Calculated properties

| Crystal | Symmetry | Case | Method | Remark | Result |
|---|---|---|---|---|---|
| Os2Al3 | I4/mmm | free-standing 2.83 nm thick (001) film, 20 atomic layers, both faces Al-terminated and cut 1.26 Å above the next Os layer, 300 K, current along [010] | r²SCAN | not checked against measurements | ballistic conductance per width (Fermi level shifted by -0.2 eV) 25.5 G₀/nm; ballistic conductance per width (Fermi level shifted by -0.1 eV) 21.5 G₀/nm; ballistic conductance per width (Fermi level shifted by +0.1 eV) 17.2 G₀/nm; ballistic conductance per width (Fermi level shifted by +0.2 eV) 15.7 G₀/nm |
| a-InGaO (In:Ga = 1:5) | - | O atom (bonded to 2 In and 1 Ga; to 2 In and 2 Ga without the defect; 2.08 Å from the defect) at interstitial H (charge +1; as a hydroxyl; nearest metals Ga at 2.4 Å, Ga at 2.5 Å, Ga at 2.9 Å, In at 3.0 Å and Ga at 3.1 Å) | HSE06 on r²SCAN geometries | such values missed their lab check; a learned potential made the glass; includes a lasting rearrangement of the glass | quadrupole coupling C_Q of ¹⁷O -3.60 MHz |
| Si2W | No. 139 | H hopping between interstitial positions, over-barrier hopping only, D_min direction [001] | r²SCAN+rVV10 + harmonic transition-state theory on rescaled r²SCAN geometries and vibrations | not checked against measurements | log10 of the diffusivity in m²/s (100 °C) -15.3; log10 of the diffusivity in m²/s (400 °C) -10.9; log10 of the diffusivity in m²/s (800 °C) -8.8; activation energy of diffusion (Arrhenius slope at 400 °C) 0.74 eV; log10 of the diffusion prefactor D0 in m²/s (400 °C) -5.3 |
| reaction RhCl3* + Si* → RhCl2* + SiCl* on Si-terminated MnP-type RhSi(011) (axes b < a < c) precovered with 12.6 Si per nm² | - | periodic surface cell of 1.58 square nanometres | RPBE//rev-vdW-DF2 | the barrier may be too high, as the path starts above the reactants' lowest state; the surface itself rearranges; the layer rearranges into a higher form than its reference, and a lower one may exist; the search may have missed a lower arrangement of the layer; the clean surface's value is doubtful; further bonds break past the saddle | energy of the transition state less that on the clean surface, both relative to the gas 1.43 eV |
| β-PbF2(111) slab | - | reaction Pb(NMe2)* + F* → Pb vacancy + PbF(NMe2)(g) at a top Pb atom (originally bonded to 7 F), in-plane supercell area: 1.35 nm2 | rev-vdW-DF2//r²SCAN+rVV10 | not checked against measurements; may include a rearrangement of the surface; the vacancy's form may be peculiar to r2SCAN+rVV10 | desorption energy of the etch product 2.23 eV |
| B4 OZn | - | As on the O site, net spin moment: 0 μB for charge +5, 1 μB for charge +4, metastable defect configuration for charge +5 | r²SCAN | it has rearranged away from the named sites; one charge is never the lowest (negative U); the same atoms are lower as another defect; an unsure charge correction; from an extrapolated curve; such values missed their lab check | relaxation energy (charge +5, from the geometry of charge +4) 1.75 eV; relaxation energy (charge +4, from the geometry of charge +5) 1.60 eV |
| CTa | No. 225 | Rh diffusion by exchange with a vacancy, replacing carbon, with a carbon-site vacancy as its partner | r²SCAN | - | Bader charge of Rh (at the transition state) -1.12 e; magnetic moment of Rh (at the transition state) 0 μB; relaxation volume (at the transition state) 16.5 Å³; shortest Rh-C distance (at the transition state) 2.04 Å; shortest Rh-Ta distance (at the transition state) 2.42 Å |
| unsupported (110) slab of rutile TiO2 (space group P42/mnm) containing 6 cation layers | - | 2×1 cell, bare, 2 La on Ti sites and 1 O vacancy per 38 Å² cell, dopants in the middle layers | PBEsol on r²SCAN+rVV10 geometries | not checked against measurements | solution energy (taking up hexagonal La2O3 and giving off rutile TiO2) 0.443 eV per La; magnitude of the change on doping in the vacuum-level step 0.52 eV |
| splitting of Al(CH3)2Cl* into Al(CH3)Cl* and CH3* on the aluminum-terminated (110) face of Al3Ta already carrying 17.9 adsorbed tantalum atoms per square nanometer | - | periodic surface cell of 1.4 square nanometres | harmonic transition-state theory on RPBE//rev-vdW-DF2 | a bond is so stretched that an adsorbate may be little more than its pieces; an adsorbed state may be short-lived; it may split as it lands; no saddle, as the path falls straight to the products; may be too fast, as any rise to the separated fragments isn't counted; further bonds break past the saddle | log10 of the forward rate constant in s⁻¹ (200 °C) 12.3; log10 of the forward rate constant in s⁻¹ (300 °C) 12.4; log10 of the forward rate constant in s⁻¹ (400 °C) 12.4 |
| rutile O2Sn | - | Mn on the Sn site, charge q = 0, 2S = 3, n_def = 1×10²⁰ cm⁻³ | PBEsol (partly with r²SCAN force constants) + T-matrix and Boltzmann transport | the same calculation in r2SCAN missed its lab check; leaves out scattering by the defect's spin or reorientation | lattice thermal conductivity at 300 K (perpendicular to c) 29.2 W/(m K); lattice thermal conductivity at 300 K (along c) 41.2 W/(m K) |
| gas-phase reaction SiCl3OH + H2O → SiCl2(OH)2 + HCl | - | - | transition-state theory with Eckart tunneling on ωB97M-V//ωB97X-D3(BJ) | this method missed its lab check on rates; part of the path wasn't followed, so the barrier may be higher | log10 of the rate constant in cm³ molecule⁻¹ s⁻¹ (100 °C, high-pressure limit) -23.8; log10 of the rate constant in cm³ molecule⁻¹ s⁻¹ (200 °C, high-pressure limit) -21.8; log10 of the rate constant in cm³ molecule⁻¹ s⁻¹ (300 °C, high-pressure limit) -20.4; log10 of the rate constant in cm³ molecule⁻¹ s⁻¹ (400 °C, high-pressure limit) -19.5 |
| 4H-CSi | No. 186 | Al on the C site, C(k) site, total magnetization 0 μ_B (q = +5) and 1 μ_B (q = +4) | HSE06 | it has rearranged away from the named sites; an unsure charge correction; such energies were too low in their lab check | vertical emission energy if radiative (electron capture at charge +5) 2.66 eV; vertical photoionization energy (hole release from charge +5) 0.48 eV |